ordered Mg0.5Hg0.25Zn0.25Te (Cm) was studied in PBEsol, where its average nearest-neighbor distance at the 4-coordinate Hg site equals 2.807 Å.
GaHg2AgS2Se2 (Cm) was studied in HSE06, where its average nearest-neighbor distance at the 4-coordinate Hg site equals 2.648 Å.
Within r2SCAN, HgCd5S5Se (Cm) is found to have an average nearest-neighbor distance at the 4-coordinate Hg site of 2.591 Å.